Calculated properties

| crystal | case | theory | remark | result |
|---|---|---|---|---|
| the reaction B2* → 2 B* on Si-terminated TaSi2(10-12) | - | rev-vdW-DF2 | not checked against measurements | reaction energy E<sub>rxn</sub>, non-interacting separate adsorbates -0.35 eV |
| SiClCH3(ads) → CH3(ads) + SiCl(ads) on Cu(111) | - | RPBE//rev-vdW-DF2 | not checked against measurements | reaction energy E<sub>rxn</sub>, non-interacting separate adsorbates 0.97 eV |
| the reaction cyclo[C(C(CH2)2)CH(O)CHC(CH)CHCH]* → cyclo[C(C(CH2)2)CH(O)CHC(C)CHCH]* + H* on Ru(0001) | - | RPBE//rev-vdW-DF2 | not checked against measurements | reaction energy E<sub>rxn</sub>, non-interacting separate adsorbates -0.23 eV |
| reaction IrCp(CO)2* + H* → Ir(CO)2* + CpH* on Ir(111) | - | r²SCAN+rVV10//rev-vdW-DF2 | this method puts whole depositions too far uphill | reaction energy E<sub>rxn</sub>, non-interacting separate adsorbates 0.22 eV |
| dissociation of adsorbed CH<sub>2</sub>CHCHC into adsorbed CHCHCHC and adsorbed H on the Si-terminated (021) surface of C49-TiSi<sub>2</sub> (indexed with a < c < b) | - | optB88-vdW//rev-vdW-DF2 | not checked against measurements | reaction energy E<sub>rxn</sub>, non-interacting separate adsorbates 0.12 eV |
| scission of surface-bound CH<sub>3</sub>CH(CH<sub>3</sub>)NCHCHNC(CH<sub>2</sub>)CH<sub>3</sub> into surface-bound CH<sub>3</sub>CH(CH<sub>3</sub>)NCHCHN and CH<sub>3</sub>CCH<sub>2</sub> on the Ni/Si termination of NiSi(111) | - | optB88-vdW//rev-vdW-DF2 | not checked against measurements | reaction energy E<sub>rxn</sub>, non-interacting separate adsorbates -0.38 eV |
| RhF<sub>6</sub>_ads + Al_ads → RhF<sub>5</sub>_ads + AlF_ads on (Al,Rh)-terminated RhAl(110) | - | rev-vdW-DF2 | this method puts whole depositions too far uphill | reaction energy E<sub>rxn</sub>, non-interacting separate adsorbates -4.72 eV |
| a-SiO<sub>2</sub> with F at an areal density of 4.1 × 10¹⁴ cm⁻² | etch step (*O)2SiF2 + HF(g) + HF(g) → (*O)SiF3 + *OH + HF(g) (HF breaking the Si-O back bond, with a second HF as the proton's relay), Si center, neighbors before reaction F (1.56 Å), F (1.58 Å), O (1.60 Å) and O (1.61 Å), scission of the 1.61 Å bond, 1.45 nm² cell | HSE06-D3(BJ)//r²SCAN+rVV10 | not checked against measurements; one patch of a glass that a learned potential made; one site of one small amorphous model; the surface is metastable, as it has a lower form | E<sub>rxn</sub> (non-interacting products minus non-interacting reactants) -0.31 eV; ΔE (separated reactants → adsorbed products) -0.77 eV; energy required to desorb the volatile reaction product 0.46 eV |
| the reaction CHCO* → CHC* + O* on Rh(111) precovered with 6.0 O per nm² | 1.01 nm² cell | RPBE//rev-vdW-DF2 | not checked against measurements | reaction energy E<sub>rxn</sub>, non-interacting separate adsorbates 1.42 eV |
| elementary step Ti(CH<sub>3</sub>)(NH)Cl<sub>3</sub>* + H* → Ti(NH)Cl<sub>3</sub>* + CH<sub>4</sub>* on N/Ti-terminated TiN(100) | - | optB88-vdW//rev-vdW-DF2 | this method puts whole depositions too far uphill | reaction energy E<sub>rxn</sub>, non-interacting separate adsorbates -1.46 eV |
| bare Mo(110) | reaction MoCp2H2 → C10H11Mo* + H* (by C-H scission; MoCp2H2 = bis(cyclopentadienyl)dihydridomolybdenum) at a full inhibitor layer of bis(dimethylamino)dimethylsilane (bound by SiMe2(NMe2)2 → SiC6H17N2* + ½ H2; 2.0 per nm²), 1.54 nm² cell | r²SCAN+rVV10 | not checked against measurements; the inhibitors move aside, over an unknown barrier | reaction energy to the adsorbed products, relative to the separated reactants -1.03 eV |
| scission of surface-bound CH<sub>3</sub>N(C)CH into surface-bound CH<sub>3</sub>NC and CH on Ni(111) | - | rev-vdW-DF2 | not checked against measurements | reaction energy E<sub>rxn</sub>, non-interacting separate adsorbates -0.79 eV |
| amorphous Si<sub>3</sub>N<sub>4</sub> with 4.3×10¹⁴ cm⁻² NH<sub>2</sub> and 4.3×10¹⁴ cm⁻² NH | reaction N-H* + MoCl5 → N-MoCl4* + HCl at a full inhibitor layer of benzoic acid (bound by PhCOOH + NH2* → C7H5O2* + NH3; 4.3 per nm²), lateral cell area: 1.16 nm² | optB88-vdW//r²SCAN+rVV10 | not checked against measurements; its edge-sharing tetrahedra may be unusually reactive; one patch of a glass that a learned potential made; the by-product is still bonded; the slab has a lower form | reaction energy to the intermediate prior to byproduct loss, referenced to infinitely separated reactants 1.50 eV |
| SiHCl<sub>2</sub>* dissociation to SiCl<sub>2</sub>* and H* on Mo/Si-terminated t-MoSi<sub>2</sub>(110) | - | rev-vdW-DF2 | not checked against measurements | reaction energy E<sub>rxn</sub>, non-interacting separate adsorbates 0.25 eV |
| elementary step SiClF* + * → SiF* + Cl* on CoSi<sub>2</sub>(111) with Si termination | - | RPBE//rev-vdW-DF2 | not checked against measurements | reaction energy E<sub>rxn</sub>, non-interacting separate adsorbates 0.04 eV |
| hydroxylated anatase TiO<sub>2</sub>(001) with 4.7 terminal OH/nm² | etch step *Ti + *OH + HF(g) + NH3(g) → *Ti-F + H2O(g) + NH3(g) (HF turning OH into H2O, with NH3 as the proton's relay), lateral cell area of 1.28 nm² | ωB97M-V//r²SCAN+rVV10 | not checked against measurements; the product is barely a minimum | ΔE<sub>rxn</sub> (separated reactants → adsorbed products, before desorption) -1.55 eV; E<sub>des</sub> of both gaseous products 1.13 eV |
| amorphous SiO2 with one OH group to six Si (modelled as Si36O75H6) | reaction Si-O + HF → Si-F + H-O of one molecule with one Si-O bond, at one 1.62 Å bond picked for a low product, with the attacked Si bonded to 4 O, and the leaving O to 2 Si at an angle of 138° to the bond | rev-vdW-DF2 on r²SCAN+rVV10 geometries | the same calculation in r2SCAN+rVV10 missed its lab check on reaction energies; the glass is a bond-switching model | E(product) − E(empty glass) − E(free molecule) -0.81 eV |
| the reaction OH* → H* + O* on Pt(111) | - | optB88-vdW//rev-vdW-DF2 | not checked against measurements | reaction energy E<sub>rxn</sub>, non-interacting separate adsorbates 0.04 eV |
| Ge(110) surface with its remaining dangling bonds terminated by H | reaction SiH2CH3* → SiH* + CH4(g) (elimination from an adsorbed fragment; the group's CH3 leaves with one of its own H atoms) at two bonded surface atoms (Ge-SiH2CH3 and Ge-H), 1.36 nm² slab cell | ωB97M-V//r²SCAN+rVV10 with a CCSD(T) cluster correction | not checked against measurements | reaction energy ΔE<sub>r</sub> to the isolated products 2.04 eV; surface reaction energy excluding product desorption 1.89 eV; E<sub>des</sub> (product) 0.16 eV |
| clean W(110) | reaction C2H3O2* + H2O → AcOH + OH* at a full inhibitor layer of acetic acid (bound by AcOH → C2H3O2* + ½ H2; 7.4 per nm²), lateral cell area: 1.48 nm² | rev-vdW-DF2//r²SCAN+rVV10 | r2SCAN+rVV10 missed its lab check on layers' densities and losses | reaction energy to the adsorbed products, relative to the separated reactants 1.00 eV; reaction energy to the fully separated products, referenced to the separated reactants 0.99 eV; annealed-surface reaction energy, separated reactants to separated products 0.55 eV; byproduct desorption energy, E<sub>des</sub> -0.01 eV |
| RuH(PF<sub>3</sub>)<sub>4</sub>* → Ru(PF<sub>3</sub>)<sub>4</sub>* + H* step on ruthenium/silicon-terminated CsCl-type RuSi(110) | - | rev-vdW-DF2 | this method puts whole depositions too far uphill | reaction energy E<sub>rxn</sub>, non-interacting separate adsorbates -0.63 eV |
| the reaction MoO(NH)* → Mo(NH)* + O* on Mo/N-terminated β-Mo2N(001) | - | optB88-vdW//rev-vdW-DF2 | this method puts whole depositions too far uphill; the program warned about an electronic state | reaction energy E<sub>rxn</sub>, non-interacting separate adsorbates 1.59 eV |
| elementary step SiCl<sub>2</sub>I<sub>2</sub>* + * → SiCl<sub>2</sub>I* + I* on NbSi<sub>2</sub>(10-12) with Si termination | - | rev-vdW-DF2 | not checked against measurements | reaction energy E<sub>rxn</sub>, non-interacting separate adsorbates -1.65 eV |
| a-HfO<sub>2</sub> with a surface OH coverage of 6.7 per nm² | reaction [C2H2N3]* + Hf(NMe2)4 → NMe2* + [C2H2N3]Hf(NMe2)3* (Hf(NMe2)4 = tetrakis(dimethylamido)hafnium) at a full inhibitor layer of 1,2,4-triazole (bound by triazole + OH* → C2H2N3* + H2O; 4.2 per nm²), lateral cell area: 1.19 nm² | ωB97M-V//r²SCAN+rVV10 | not checked against measurements; one patch of a glass that a learned potential made | reaction energy to the adsorbed products, relative to the separated reactants -1.18 eV |